Calculated properties

We ran TASK on r2SCAN+rVV10 geometries on an orthorhombic (Pca2_1) ZrO2(001) ferroelectric capacitor with Ti-terminated TiN(111) electrodes at zero bias (8 cation planes thick, rock-salt TiN strained to fit the film, abrupt single-domain model, polarization counted from cubic fluorite, with 1/2 O removed for each outermost cation at its top interface, polarized toward the top interface) (remark: not checked against measurements; a band edge is near the Fermi level in r2SCAN+rVV10, so carriers may spill into the film) and found that its out-of-plane electric field E_film (negative if opposed to the polarization P) is -5.2 MV/cm.

When one impact of a neutral 50 eV Ar atom on reconstructed bare β-Si3N4(0001) (impact at θ_i = 75°, aimed 1.55 Å off N lying 0.5 Å below the top and 1.64 Å off Si lying 0.9 Å below the top, slab held at 0 K, depths counted downward from the highest host atom, negative above it) is calculated with r2SCAN molecular dynamics (remark: one trajectory, not a mean), the instantaneous separation r between the projectile and its nearest neighbour at 25.9 fs is 3.29 Å, the instantaneous separation r between the projectile and its nearest neighbour at 30.1 fs is 3.35 Å, the instantaneous separation r between the projectile and its nearest neighbour at 52 fs is 1.88 Å, the instantaneous separation r between the projectile and its nearest neighbour at 74 fs is 2.24 Å, the instantaneous separation r between the projectile and its nearest neighbour at 97.4 fs is 3.02 Å and the instantaneous separation r between the projectile and its nearest neighbour at 125.3 fs is 3.81 Å.

We ran LAK on r2SCAN geometries on an In atom (bonded to 6 O; 2.57 Å from the defect) at an O vacancy (charge +2; the missing O was bonded to 4 In; nearest metals In at 2.1 Å, In at 2.3 Å, In at 2.6 Å, In at 2.7 Å and In at 3.3 Å) in amorphous In2O3 (remark: such values missed their lab check, which had only other elements; a learned potential made the glass) and found that its ¹¹⁵In nuclear quadrupole coupling constant (C_Q) is 279 MHz.

When the band of the antisymmetric Ru-C stretch of CH bonded to two C and Ru (the lower in wavenumber of 2 such; one mode per cell) at the reacting site after the step Ru(EtCp)2 → C14H17Ru* + H* (Ru(EtCp)2 dissociates at a C-H bond of an ethyl's CH3) on adsorbate-free Ir(111) (cell area 1.0 nm²) is calculated with rev-vdW-DF2 (remark: such values missed their lab check in r2SCAN+rVV10; the product may have lower forms), the ω_harm is 380 cm⁻¹.

When the reaction Si-N + HBr → Si-Br + H-N of one molecule with one Si-N bond in Si4O5N2 in the amorphous state (one site chosen for a low-lying TS, d(Si–N) = 1.62 Å, ∠Si–N–Si = 142°, 4 N on the attacked Si, 2 Si on the leaving N) is calculated with PBE0-D3(BJ) on r2SCAN+rVV10 geometries (remark: a learned potential made the glass), the computed E_g(Γ) before the molecule arrives is 5.80 eV and the computed zone-center band gap of the supercell with the intact molecule next to the reaction site is 5.79 eV.

We ran RPBE//r2SCAN+rVV10 on the etch step (*Si)Ge(OH)3 + H2O(g) + H2O(g) → *SiH + Ge(OH)4(g) + H2O(g) (H2O breaking the last Ge-Si back bond, with a second H2O as the proton's relay; once the site has reacted with 2 H2O) on Si0.5Ge0.5(100)-(2×1), with one H on each dimer atom (at the Ge that starts bonded to O at 1.78, O at 1.79, O at 1.80 and Si at 2.39 Å, whose 2.39 Å bond breaks, 1.22 nm² cell) (remark: r2SCAN+rVV10 missed its lab check on barriers; a lower path may exist; one random arrangement of the alloy) and found that its activation energy from the adsorbed state is 2.02 eV, its energy of the transition state with respect to the infinitely separated reactants is 1.53 eV and its overall energy barrier (largest increase from any state to a subsequent one, including desorption) is 2.02 eV.

We ran r2SCAN+rVV10 on the band of the symmetric C-H stretch of CH3 bonded to Si (2 modes per cell) at the reacting site after the step SiMe3(NMe2) → SiMe3* + NMe2* on clean MgO(100) (cell area 1.4 nm²) (remark: the product may have lower forms) and found that its d_avg of the bonds involved in the stretching mode is 1.095 Å and its Cartesian spring constant between the bonded atoms along the internuclear axis is 29.8 eV/Å².

We ran harmonic transition-state theory on rev-vdW-DF2 on the elementary step CH3CH2I* → CH3CHI* + H* on PF3-covered Mo(110) with 3.6 preadsorbed PF3 per nm² (surface cell area 1.12 nm²) (remark: this method missed its lab check on clean surfaces' barriers; the path may rise further; any barrier to entering the layer is left out; only an estimate, as no saddle converged; further bonds break past the saddle) and found that its base-10 logarithm of the reaction probability per incident gas molecule at 300 °C, if not blocked by the layer is -1.7.

When a Ga atom (bonded to 4 O at 1.79 to 2.01 Å) in a-In-Ga-O (cation ratio In:Ga = 2:1) (quenched sample no. 3, free of defects) is calculated with HSE06 on r2SCAN geometries (remark: such values missed their lab check; a learned potential made the glass), the ⁷¹Ga C_Q is 29.6 MHz.

We ran ωB97M-V/SMD//B3LYP-D4 on the first transition state in the aqueous cleavage of the Ge-Ge bond of Ge(GeH3)(OH)2-GeH3 (a cluster model of germanium) by HF2⁻ (4 further explicit waters, etchant at 1 mol/L, associative path; at this point: Ge-F forms) and found that its Ge-Ge Wiberg bond order (bond to the leaving group) is 0.92, its IAO atomic charge at the Ge centre is 0.95 e, its IAO atomic charge on the departing Ge atom is 0.23 e and its Wiberg index for the partially formed Ge-F bond is 0.09.

We ran binary-encounter-Bethe (BEB) theory on Hartree-Fock orbitals with an ωB97M-V threshold on gaseous AlMe2(NH2) (name: amidodimethylaluminium) (remark: this method missed its lab check) and found that its maximum total electron ionization cross section σ_max is 11.6 Å².

We ran transition-state theory on RPBE with PBEsol's prefactor on a single Mg adatom at a B step (with a triangular microfacet) of Rh(111) (remark: the same calculation in r2SCAN+rVV10 missed its lab check on barriers; the prefactor is assumed, and may be tenfold off) and found that its step-edge exchange rate per path for adatom descent at 25 °C is 29 s⁻¹, its step-edge exchange rate per path for adatom descent at 100 °C is 4600 s⁻¹, its step-edge exchange rate per path for adatom descent at 250 °C is 1.5e+06 s⁻¹ and its step-edge exchange rate per path for adatom descent at 400 °C is 3.7e+07 s⁻¹.

When the 24 Zn atoms in a-In-Zn-O (cation ratio In:Zn = 2:1) (quenched sample no. 7, free of defects) is calculated with r²SCAN (remark: such values missed their lab check; a learned potential made the glass), the site-averaged absolute value of C_Q for ⁶⁷Zn (all Zn sites) is 19.9 MHz, the average absolute ⁶⁷Zn NQCC (C_Q) across the 15 sites bonded to 4 O atoms is 21.9 MHz and the average absolute ⁶⁷Zn NQCC (C_Q) across the 9 sites bonded to 5 O atoms is 16.6 MHz.

We ran r2SCAN+rVV10 on the reaction N2H4(g) → N2H3* + H* (dissociative adsorption; N2H3 goes to the In rest atom and H to the In adatom) at an adatom and the nearest rest atom (bare In and bare In) on clean InN(0001)-(2×2) with In adatoms (1.30 nm² surface cell) (remark: a structure isn't fully relaxed; its electronic state is in doubt; the surface has already gained unpaired spins) and found that its ZPE correction to the activation barrier, relative to the adsorbed state is -0.24 eV and its ΔZPE_ads before reaction is 0.09 eV.

We ran LDA on Mg/Ta co-doped orthorhombic Pbcn HfO2 with 3.12% Mg and 6.25% Ta on the cation sites (fully relaxed, single Hf29Ta2MgO64 SQS) (remark: not checked against measurements) and found that its pseudocubic lattice parameter, shortest axis is 4.865 Å, its intermediate pseudo-cubic cell parameter is 5.137 Å and its length of the longest pseudocubic cell edge is 5.638 Å.

We ran PBEsol on interstitial O next to a vacancy of Al in Pd2Al3 [P-3m1] (vacancy on the 1a Al site) (remark: not checked against measurements; a lower pair with a displaced host atom isn't counted; only metastable, as the same atoms are lower as a pair) and found that its formation energy relative to the most stable O site in the extreme Pd-rich limit, where a native defect has zero formation energy is 2.38 eV, its formation energy relative to the most stable O site in the extreme Al-rich limit, where a native defect has zero formation energy is 3.48 eV and its ΔE_f relative to the most stable O site (midpoint chemical potentials) is 2.72 eV.

When the recoil ejection of H from the surface of clean Si(100)-p(2×2) (buckled dimers) + 5.1 HCl/nm² (individual trajectory of hydrogen recoiling perpendicularly outward from 0.81 Å below the slab's highest atom, initial kinetic energy 3.906 eV, 1 H–Si bond to the surface, 0 K, 1.18 nm² cell) is calculated with r2SCAN molecular dynamics, the ΔPE at 2.05 fs is 0.92 eV, the ΔPE at 4.59 fs is 2.26 eV, the ΔPE at 8.18 fs is 3.03 eV, the ΔPE at 14.9 fs is 3.41 eV, the ΔPE at 49.8 fs is 3.63 eV and the ΔPE at 73.58 fs is 3.66 eV.

When carbon-site oxygen paired with carbon-site nitrogen in 4H-silicon carbide (h and k C sites, moment 1 μB for q = 0 and 0 μB for q = -1, metastable structure for q = 0) is calculated with DD-r2SCAN (remark: one charge is never the lowest (negative U); it has rearranged away from the named sites; from an extrapolated curve; such values missed their lab check), the Franck–Condon energy E_FC in final charge state -1, from the ground-state geometry of initial charge state 0 is 1.02 eV.

When an O atom (bonded to 2 Ga and 1 Zn at 1.83 to 1.95 Å) in amorphous InGaZnO_x (In/Ga/Zn molar ratio 1/2/1) (quenched sample no. 5, free of defects) is calculated with HSE06 on r2SCAN geometries (remark: such values missed their lab check; a learned potential made the glass), the ¹⁷O quadrupole coupling constant (C_Q) is 4.81 MHz.

We ran r²SCAN on bismuth diffusing by the vacancy mechanism in titanium carbide [Fm-3m] (C-site substitutional–vacancy pair, vacancy also on the C site) (remark: this method missed its lab check) and found that its diffusion activation energy at constant vacancy concentration is 3.02 eV.

We ran r²SCAN on Cu on Ga's site next to Sn on Ga's site in zinc-blende GaAs [F-43m] (in its lowest form at each charge) and found that its lowest eigenvalue of the elastic dipole tensor in charge state 0 (positive for lattice expansion) is -1.2 eV, its median of the three elastic dipole tensor eigenvalues for the defect with charge 0 (positive when the crystal tends to expand) is 4.4 eV and its largest principal value of the elastic dipole tensor in charge state 0 (positive for lattice expansion) is 4.9 eV.

When the elementary step BH2N(C(CH3)(NCH3))(CH3)* → BHN(C(CH3)(NCH3))(CH3)* + H* on the (111) surface of copper is calculated with harmonic transition-state theory on rev-vdW-DF2 (remark: this method missed its lab check on barriers; a lower, chelated state may have been missed), the base-10 logarithm of the forward reaction rate constant in s⁻¹ at 200 °C is 6.6, the base-10 logarithm of the forward reaction rate constant in s⁻¹ at 300 °C is 7.8 and the base-10 logarithm of the forward reaction rate constant in s⁻¹ at 400 °C is 8.6.

We ran optB88-vdW on rev-vdW-DF2 geometries on an ordered monolayer of the thiol C4H10S (R-SH → RS* + ½ H2, R = butyl) on bare Pd(111) substrate (packing density 3.81 molecules/nm², 1 per supercell) (remark: this kind of calculation missed its lab check; r2SCAN+rVV10's magnetism here may be an artefact; such changes were mostly too negative; noisy by about 0.05 eV) and found that its overlayer-induced change in work function ΔW is -1.58 eV.

We ran r2SCAN on HSE06 geometries on hafnium-site silicon paired with zirconium-site aluminum in HZO [Pc] (polar orthorhombic phase, Hf and Zr in alternate (001) planes, charge 0, spin 1/2, about C1 symmetry, nucleus: O with 2 Hf at 2.00 to 2.21 Å and 1 Zr at 2.14 Å, 2.87 Å from the atom with the most spin) (remark: a lower, rearranged state exists) and found that its nuclear quadrupole coupling constant of ¹⁷O is 1.51 MHz and its atomic spin population (Voronoi partitioning) is 0.028 electrons.

When chlorine at an interstitial site in molybdenum disilicide [I4/mmm] (ground-state configuration, Cl adjacent to 2 Mo and 6 Si) is calculated with r²SCAN, the nearest Cl–Mo separation is 2.18 Å, the nearest Cl–Si separation is 2.21 Å and the shortest distance from Cl to any Si site of the undistorted host lattice is 1.65 Å.

When the intermediate in the aqueous oxidation of the Si-As bond of SiH2(OH)-AsH2 (a cluster model of arsenic-doped silicon) by peracetic acid with HF (3 further explicit waters, etchant at 1 mol/L, its parts already together, multistep oxidation; at this point: adduct) is calculated with B3LYP-D4/C-PCM, the Si–As(leaving group) distance is 2.477 Å.

When H transfer to the surface (SiH3CH3* → SiH2CH3* + H*) on the Si-terminated C54-TiSi2(111) slab with a preadsorbed Si adlayer of 8.8 atoms nm⁻² (surface cell area 1.36 nm²) is calculated with harmonic transition-state theory on rev-vdW-DF2 (remark: this method missed its lab check on clean surfaces' barriers), the base-10 logarithm of the forward reaction rate constant in s⁻¹ at 200 °C is 2.6, the base-10 logarithm of the forward reaction rate constant in s⁻¹ at 300 °C is 4.2, the base-10 logarithm of the forward reaction rate constant in s⁻¹ at 400 °C is 5.3, the log10 of the reverse reaction rate per site in s⁻¹ at unit coverages and 300 °C is -0.1 and the log10 of the reactive sticking probability at 300 °C is -8.1.

We ran LAK with a full core hole on r2SCAN geometries on an O atom (neighbours Ga at 1.86 Å (which has 4 O), Zn at 2.04 Å (5 O), In at 2.18 Å (6 O), In at 2.46 Å (6 O)) in amorphous InGaZnO_x (In/Ga/Zn molar ratio 2/1/1) (undefected host, quenched structure no. 7, broadening width 1 eV, energies corrected to reproduce the experimental peak in ZnO) (remark: not checked against measurements; a learned potential made the glass) and found that its O K-edge peak absorption cross section (single peak) is 1.05 Mb.

We ran RPBE//rev-vdW-DF2 on the reaction Ru(cymene)(chd)* → Ru(chd)* + cymene* on Ru(10-15) precovered with 11.8 H per nm² (1.69 nm² cell, chd: 1,3-cyclohexadiene, cymene: p-cymene) (remark: an adsorbate's ring lies on the surface, and has nearly left its metal; an adsorbed state may be short-lived; it may split as it lands; the barrier may be far too high, as the path may not begin at the reactant's lowest pose; the barrier may be far too high, as the top wasn't joined to the reactant; no saddle, as the path falls straight to the products; the reactant is unbound in this method, so this means little) and found that its barrier along the proposed path, relative to the adsorbed reactant is 0.13 eV.

We ran r²SCAN on layered hexagonal (held flat) AlN with O on 6.25% of the anion sites and compensating vacancies on 2.08% of the cation sites (clamped to the wurtzite phase's (0001) plane at +1% biaxial strain, Al47N45O3 cell) (remark: not checked against measurements) and found that its energy relative to the wurtzite film is 336.7 meV per formula unit.

We ran harmonic transition-state theory on RPBE//rev-vdW-DF2 on the reaction Al(N(CH3)2)2Cl* → Al(N(CH3)2)Cl* + N(CH3)2* on Al-terminated D023-ZrAl3(110) and found that its base-10 logarithm of the forward reaction rate constant in s⁻¹ at 200 °C is 6.9, its base-10 logarithm of the forward reaction rate constant in s⁻¹ at 300 °C is 8.1, its base-10 logarithm of the forward reaction rate constant in s⁻¹ at 400 °C is 8.8, its log10 of the reverse reaction rate per site in s⁻¹ at unit coverages and 300 °C is 3.0 and its log10 of the reactive sticking probability at 300 °C is -0.1.

We ran HSE06-D3(BJ)//r2SCAN+rVV10 on the reaction S-H* + WF6 → S-WF5* + HF (first ligand exchange) on Ge(100)-(2×1), with one SH and one H on each dimer, and every SH on the same side of the row (1.28 nm² cell) (remark: not checked against measurements) and found that its E_ads before reaction (negative = bound) is -0.39 eV, its energy change on going from the separated reactants to the separated products is 0.09 eV, its ΔE_rxn from the separated reactants to the adsorbed products, prior to desorption is 0.09 eV and its desorption energy of the volatile product is 0.00 eV.